crystal & case & theory & remark & result \\
\hline
pristine Cu(111) & reaction SiH3(NSi2H6) → SiH2(NSi2H6)* + H* at a full inhibitor layer of aniline (bound by aniline → C6H6N* + ½ H2; 5.4 per nm²), less one molecule per cell,, 1.48 nm² cell & r2SCAN+rVV10 & not checked against measurements & reaction energy (from the separated reactants to the adsorbed products) -0.46 eV \\
pristine W(110) & WF6 adsorbed on a full inhibitor layer of aniline (bound by aniline → C6H6N* + ½ H2; 2.7 per nm²), 1.48 nm² cell & transition-state theory on rev-vdW-DF2//r2SCAN+rVV10 & not checked against measurements; the adsorbed precursor is ionized, so this holds only at about one per cell; with estimated vibrations & Arrhenius activation energy of molecular desorption (400 °C) 0.84 eV; log10 of the rate constant of molecular desorption in s⁻¹ (250 °C) 7.3; log10 of the rate constant of molecular desorption in s⁻¹ (400 °C) 9.2; log10 of the rate constant of molecular desorption in s⁻¹ (550 °C) 10.3 \\
amorphous HfO$_2$ with 6.7 OH per 100 Å² of surface & reaction [C5H7O2]* + Hf(MeCp)2Me2 → Me* + [C5H7O2]Hf(MeCp)2Me* (Hf(MeCp)2Me2 = dimethylbis(methylcyclopentadienyl)hafnium) at a full inhibitor layer of acetylacetone (enol) (bound by Hacac + OH* → C5H7O2* + H2O; 3.3 per nm²), 1.19 nm² cell & rev-vdW-DF2//r2SCAN+rVV10 & not checked against measurements; from a constrained structure, not a true saddle; one patch of a glass that a learned potential made & transition-state energy (relative to the separated reactants) 2.35 eV; activation barrier (from the adsorbed state) 2.99 eV \\
β-Si$_3$N$_4$(0001) surface with 6.0 Cl atoms and 6.0 NH groups per nm² & reaction N-H* + RuCp2 → N-Ru(C5H5)* + CpH (RuCp2 = bis(cyclopentadienyl)ruthenium), 1.50 nm² cell & ωB97M-V//r2SCAN+rVV10 & r2SCAN+rVV10 missed its lab check on barriers; a higher saddle may lie on the way & activation barrier (from the adsorbed state) 5.27 eV; transition-state energy (relative to the separated reactants) 4.75 eV \\
clean TiN(100) & reaction [C2H6N]* + RuCpEt(CO)2 → [C2H6N]Ru(C5H5)Et(CO)* + CO (RuCpEt(CO)2 = dicarbonyl(cyclopentadienyl)(ethyl)ruthenium) at a full inhibitor layer of bis(dimethylamino)dimethylsilane (bound by SiMe2(NMe2)2 → SiC4H12N* + C2H6N*; 1.1 per nm²), 1.78 nm² cell, gas at 10 Pa & transition-state theory on rev-vdW-DF2//r2SCAN+rVV10 & not checked against measurements; an unconfirmed saddle; its electronic state is in doubt; with estimated vibrations & log10 of the net rate per site in s⁻¹, ignoring competing reactions (150 °C) -24.2; log10 of the net rate per site in s⁻¹, ignoring competing reactions (250 °C) -20.0; log10 of the net rate per site in s⁻¹, ignoring competing reactions (350 °C) -17.1 \\
bare Ir(111) & reaction Ru(EtCp)2 → Ru(EtCp)* + EtCp* (Ru(EtCp)2 = bis(ethylcyclopentadienyl)ruthenium) at a full inhibitor layer of aniline (bound by aniline → aniline*; 1.3 per nm²), less one molecule per cell,, 1.59 nm² cell, gas at 10 Pa & transition-state theory on r2SCAN+rVV10 & not checked against measurements; from a constrained structure, not a true saddle; with estimated vibrations & log10 of the net rate per site in s⁻¹, ignoring competing reactions (150 °C) 4.2; log10 of the net rate per site in s⁻¹, ignoring competing reactions (250 °C) 4.1; log10 of the net rate per site in s⁻¹, ignoring competing reactions (350 °C) 4.1 \\
amorphous WO3 with 4.1 OH per nm² (a model of tungsten's native oxide) & reaction MoCl5 → MoCl4* + Cl* at a full inhibitor layer of acetic acid (bound by AcOH + OH* → C2H3O2* + H2O; 3.4 per nm²), 1.46 nm² cell, gas at 10 Pa & transition-state theory on rev-vdW-DF2//r2SCAN+rVV10 & not checked against measurements; one patch of a glass that a learned potential made; the product can fall back, so it assumes a further step that takes 1 s; with estimated vibrations & log10 of the net rate per site in s⁻¹, ignoring competing reactions (250 °C) -3.0; log10 of the net rate per site in s⁻¹, ignoring competing reactions (400 °C) -5.3; log10 of the net rate per site in s⁻¹, ignoring competing reactions (550 °C) -6.8 \\
amorphous SiO$_2$ with 4.1 OH per 100 Å² of surface & tris(cyclopentadienyl)lanthanum adsorbed on a full inhibitor layer of (dimethylamino)trimethylsilane (bound by SiMe3(NMe2) + H* → SiC3H9* + C2H7N; 2.8 per nm²), 1.45 nm² cell & optB88-vdW//r2SCAN+rVV10 & not checked against measurements; one patch of a glass that a learned potential made; the slab has a lower form & molecular adsorption energy (negative if bound) -1.10 eV \\
amorphous InGaZnO4 with 6.9 OH per nm² & MoF6 adsorbed, 1.16 nm² cell, gas at 10 Pa & transition-state theory on HSE06-D3(BJ)//r2SCAN+rVV10 & not checked against measurements; a lower, reacted state exists; includes a rearrangement of the surface; one patch of a glass that a learned potential made; the slab has a lower form & log10 of the equilibrium fractional coverage by the intact molecule, ignoring reactions (250 °C) 0.0 \\
pristine Mo(110) & reaction MoF6 → MoF5* + F* at a full inhibitor layer of butylphosphonic acid (bound by BuPO3H2 → PC4H10O3* + ½ H2; 5.9 per nm²), 1.54 nm² cell & optB88-vdW//r2SCAN+rVV10 & not checked against measurements; a structure isn't fully relaxed; from a constrained structure, not a true saddle; its electronic state is in doubt; the inhibitors move aside, over an unknown barrier & transition-state energy (relative to the separated reactants) 4.94 eV; shift of the transition-state energy by the inhibitor (inhibited less uninhibited surface, each at its best site) 7.69 eV \\
pristine Ru(0001) & reaction Ru(tmm)(CO)3 → Ru(tmm)(CO)3* (between the inhibitors; Ru(tmm)(CO)3 = tricarbonyl(trimethylenemethane)ruthenium) at a full inhibitor layer of FC6H4NH2 (bound by FC6H4NH2 → C6H5NF* + ½ H2; 2.5 per nm²), less one molecule per cell,, 1.57 nm² cell & optB88-vdW//r2SCAN+rVV10 & not checked against measurements & reaction energy (from the separated reactants to the adsorbed products) -1.50 eV \\
Cu2O(100) with 5.6 bridging OH per nm² (a model of copper's native oxide), carrying the product of Mo(cht)(CO)3 → Mo(cht)(CO)2* + CO & H2 adsorbed, 1.43 nm² cell, gas at 10 Pa & transition-state theory on r2SCAN+rVV10 & not checked against measurements; the reference surface relaxed to a lower form & log10 of the equilibrium fractional coverage by the intact molecule, ignoring reactions (250 °C) -7.3 \\